Computed values

the reaction IrF5* → IrF4* + F* on Ir(211) by rev-vdW-DF2 -> Ir-F distance in the transition state (breaking bond) 2.46 Å, magnitude of the transition state's imaginary frequency (rigid slab) 172 cm-1, net Bader charge on the adsorbate in the transition state -1.37 e, zero-point correction to the forward barrier -0.04 eV